SnHfO4 (I-4m2), for T = 600 K by DFT (r2SCAN) → intragranular κ_lat along the a axis (grain size 100 nm) 8.7 W/mK, b-axis lattice thermal conductivity of a single 100 nm grain 8.7 W/mK, c-axis κph within one 100 nm crystallite 3.8 W/mK
AlZn2CuTe4 (I-42m) by r2SCAN+rVV10 → average second-order on-site IFC of Cu atoms 68 N/m, average second-order on-site IFC of Zn atoms 88 N/m, average second-order on-site IFC of Al atoms 138 N/m, average second-order on-site IFC of Te atoms 131 N/m
mixed-valence perovskite AuCsI3 by r2SCAN+rVV10 → root-mean-square displacement of Cs along one axis at 0 K 0.059 Å, root-mean-square displacement of Au along one axis at 0 K 0.039 Å, root-mean-square displacement of I along one axis at 0 K 0.052 Å
MoMg3O6 (R-3), conduction-band electrons by HSE06 + SOC → S at carrier concentration 1e+18 cm⁻³ and T = 600 K -813 μV/K, S at carrier concentration 1e+19 cm⁻³ and T = 600 K -615 μV/K, S at carrier concentration 1e+20 cm⁻³ and T = 600 K -417 μV/K, S at carrier concentration 1e+21 cm⁻³ and T = 600 K -221 μV/K
Ga2BaSiS6 (P1) by DFT (r2SCAN) → refractive index n for polarisation along θ = 36° from z, φ = −112° from x 2.233, refractive index n for polarisation along θ = 89° from z, φ = −21° from x 2.238, refractive index n for polarisation along θ = 54° from z, φ = 70° from x 2.294
Rb2ZnGeSe4 (I-42m), at 300 K by r2SCAN+rVV10 → median vg (heat carriers, lowest-κ direction) 1.2 km/s, median phonon lifetime (heat-carrying modes, minimum-κ direction) 8.9 ps
HgMg3Te4 (P-43m), for T = 300 K by r2SCAN+rVV10 → phonon frequency at which cumulative κ_lat reaches 50% of the total 37 cm-1, phonon frequency at which cumulative κ_lat reaches 90% of the total 74 cm-1
GaNiNb (F-43m) by DFT (r2SCAN) → longitudinal piezoelectric e constant maximised over direction 0.13 C m⁻², maximum d33 over all directions 0.7 pC/N, maximum shear piezoelectric coefficient d 1.2 pC/N, magnitude of dh 0.0 pC/N, piezoelectric voltage constant g33 maximized over crystal orientation 2.2 mV m/N, square of the maximum thickness-mode electromechanical coupling factor 0.0 %
ZnZr3N (Cmcm) by DFT (r2SCAN) → root-mean-square displacement of Zr along one axis at 298 K 0.065 Å, root-mean-square displacement of Zn along one axis at 298 K 0.083 Å, root-mean-square displacement of N along one axis at 298 K 0.069 Å
Mo2InCuO8 (C2/c), for T = 300 K by DFT (r2SCAN) → phonon frequency at 50% of cumulative κ_lat (grain size 100 nm) 72 cm-1, phonon frequency at 90% of cumulative κ_lat (grain size 100 nm) 264 cm-1
ε-ZrH2 by DFT (r2SCAN) → plasma energy ħω_p along a 3.7 eV, c-axis plasma frequency 3.8 eV
K2Mg(H2P2O7)2·2H2O (P-1), p-type transport by r2SCAN + SOC (remark: The holes are so heavy that they may hop rather than move in bands, which the calculation assumes) → maximum power factor per unit relaxation time (PF/τ) at 300 K 3.0 ×10¹⁰ W/(m K² s), maximum power factor per unit relaxation time (PF/τ) at 600 K 2.5 ×10¹⁰ W/(m K² s), maximum power factor per unit relaxation time (PF/τ) at 900 K 2.3 ×10¹⁰ W/(m K² s)
Ba3In2P4O16 (P21/c), p-type transport by r2SCAN + SOC (remark: The holes are so heavy that they may hop rather than move in bands, which the calculation assumes) → maximum power factor per unit relaxation time (PF/τ) at 300 K 4.4 ×10¹⁰ W/(m K² s), maximum power factor per unit relaxation time (PF/τ) at 600 K 4.6 ×10¹⁰ W/(m K² s), maximum power factor per unit relaxation time (PF/τ) at 900 K 4.7 ×10¹⁰ W/(m K² s)
Li(H2SeO3)(HSeO3) (Pc) by DFT (r2SCAN) (remark: signs depend on the cell's orientation) → piezoelectric stress coefficient e31 0.01 C m⁻², piezoelectric stress coefficient e32 -0.07 C m⁻², piezoelectric stress coefficient e33 0.06 C m⁻², piezoelectric stress coefficient e35 -0.14 C m⁻²
SnBi3Ag3S8 (R-3m) by DFT (r2SCAN) → average energy of the polar longitudinal-optic modes 26 meV
Sn3AgZr5 (P63/mcm) by DFT (r2SCAN) → pressure dependence ∂νi/∂P of the highest-frequency vibration 3.3 cm-1/GPa, Grüneisen parameter of the highest-frequency mode 1.59, lowest mode Grüneisen constant from 50 cm-1 upwards 0.3, bulk modulus B 115 GPa